Calculated properties

W_Si close to the SiO2–Si3N4 interface (1.2 Å into the amorphous SiO2 from interface 2, at a site bonded to 1 N + 3 O) was studied in HSE06 (remark: one site in one model; this method missed its lab check), where its isotropic 183W hyperfine splitting constant of the atom bearing the most spin density, in the +1 charge state equals -34.3 MHz.